Computed values

crystal  space group  case  method  result
ordered TiSe0.25S1.75  -  2D sheet, +1.5% uniaxial strain along a shortest lattice vector, other dimensions held  PBEsol  thickness d from the bottommost to the topmost atom 3.029 angstrom
SrZrO3  R3m, rhombohedral  -  LDA  calculated lowest direct bandgap 3.843 eV
Hf2InC MAX phase  P6_3/mmc, hexagonal  +4.5% biaxial strain in the (0001) plane  PBE  DOS near E_F (about ±0.2 eV) 0.263 states/eV per atom; average of the two in-plane principal stresses (tension taken as positive) 11.81 GPa
TaCoNi2Al2  Amm2, orthorhombic  -  r2SCAN  DOS near E_F (about ±0.2 eV) 0.528 states/eV per atom